{"compound": "TiHfSi4", "space_group": "#38", "system": "uniaxially strained by +1.5% along [100]", "method": "PBE", "density of states within about 0.2 eV of the Fermi energy [states/eV per atom]": 0.237}
{"compound": "TaSi4C5", "space_group": "#160", "method": "GFN1-xTB (tight binding)", "density of states within about 0.2 eV of the Fermi energy [states/eV per atom]": 0.237}
{"compound": "Pd5PtMn2", "space_group": "#123", "method": "LDA (VWN)", "density of states within about 0.2 eV of the Fermi energy [states/eV per atom]": 1.145, "electron spin polarization in an energy window around EF [%]": 18.44, "highest spin moment of any atom [μ_B]": 3.772}
{"compound": "Nb2Mo2ZrN5", "space_group": "#44", "method": "r2SCAN", "density of states within about 0.2 eV of the Fermi energy [states/eV per atom]": 0.399}
{"compound": "CoNiSi4", "space_group": "P4/mmm", "system": "+1.5% uniaxial strain along [001]", "method": "PBE", "density of states within about 0.2 eV of the Fermi energy [states/eV per atom]": 0.204}
{"compound": "CrLa2MgO6", "space_group": "#148", "method": "PBE+U", "density of states within about 0.2 eV of the Fermi energy [states/eV per atom]": 0.474, "electron spin polarization in an energy window around EF [%]": 100, "highest spin moment of any atom [μ_B]": 2.215}
{"compound": "AgP3", "space_group": "#221", "method": "PBEsol", "remark": "doubtful", "density of states within about 0.2 eV of the Fermi energy [states/eV per atom]": 0.503, "⟨vF⟩ [10⁵ m/s]": 7.389}
{"compound": "Nb4AsP3", "space_group": "#5", "system": "uniaxially strained by +2% along [010]", "method": "PBEsol", "remark": "doubtful", "density of states within about 0.2 eV of the Fermi energy [states/eV per atom]": 0.135}
{"compound": "Ga4N3As", "space_group": "#25", "system": "[010]–[100] shear strain: +2.25%", "method": "LDA", "density of states within about 0.2 eV of the Fermi energy [states/eV per atom]": 0.088}
{"compound": "4H-Ag", "system": "P63/mmc starting geometry", "method": "SCC-DFTB (tight binding)", "density of states within about 0.2 eV of the Fermi energy [states/eV per atom]": 0.339, "⟨vF⟩ [10⁵ m/s]": 11.52, "energy relative to the face-centred cubic (fcc) structure [meV per atom]": 1.80}
{"compound": "Si2CGe", "space_group": "#156", "method": "LDA", "density of states within about 0.2 eV of the Fermi energy [states/eV per atom]": 0.225, "⟨vF⟩ [10⁵ m/s]": 5.450}
{"compound": "VO2(R)", "system": "uniaxially strained by -2% along [100]", "method": "PBEsol", "density of states within about 0.2 eV of the Fermi energy [states/eV per atom]": 0.500, "electron spin polarization in an energy window around EF [%]": 84.96, "highest spin moment of any atom [μ_B]": 0.804, "strain energy [meV per atom]": 1.705, "uniaxial stress (tension positive) [GPa]": -2.746}